Calculated properties

crystal	case	functional	remark	result
bare (0001) surface of α-Al2O3	Si atom (in Cl3Si; bonded to 3 Cl) of the adsorbed product of the step SiCl3* → SiCl2* + Cl* (earlier: Si2Cl6 dissociates at its bond to SiCl3; SiCl3 = trichlorosilyl), coverage 0.73 × 10¹⁴ cm⁻²	PBEsol ΔSCF on r²SCAN+rVV10 geometries	its lab check passed, but had no case like this; the product may have lower forms	Si 2p3/2 core-level binding energy (CLBE, from the surface's pre-adsorption vacuum level, aligned to one measured peak) 107.15 eV
clean β-Si3N4(0001) surface	Si atom (bonded to H and 3 C) of intact adsorbed SiHMe3, coverage 0.67 × 10¹⁴ cm⁻²	PBEsol ΔSCF on r²SCAN+rVV10 geometries	its lab check passed, but had no case like this; the surface is metastable, as it has a lower form; at best metastable, as a reacted form is lower	Si 2p3/2 core-level binding energy (CLBE, from the surface's pre-adsorption vacuum level, aligned to one measured peak) 106.79 eV; ΔBE(Si 2p3/2) vs. the substrate peak 0.07 eV